DFT (PBEsol) gives silicon [C2/m] (under 1 GPa pressure) (remark: doubtful: the gap is so narrow that the bands may be crossed or inverted) a calculated E_gap of 0.13 eV. Experiment gives Si (Fd-3m) at ambient pressure a band gap of 1.11 eV (298 K).
HSE06 hybrid DFT gives PtRhB2 [F222] a calculated E_gap of 0.00 eV.
r²SCAN+D4 predicts that beryllium telluride [P42/mnm] (uniaxial [110] strain of -2%) has a calculated E_gap of 2.12 eV. When unstrained BeTe (F-43m) is measured, the band gap is 2.8 eV (indirect).
HSE06 hybrid DFT predicts that CaZnP [C2/m] (uniaxial [010] strain of +3%) has a calculated E_gap of 1.06 eV.
v2-sregTM predicts that In2Ga3P2As3 [Imm2] (-1% biaxial strain in the (001) plane) has a calculated E_gap of 0.66 eV.
WC predicts that YNi2Zn [P63/mmc] has a calculated E_gap of 0.00 eV.
HLE17 predicts that B3PAsSb [Cm] (uniaxial [100] strain of -0.8%) has a calculated E_gap of 1.31 eV.
rMGGAC predicts that AcAg2BS4 [I222] (-1.2% uniaxial strain along [100]) has a calculated E_gap of 1.13 eV.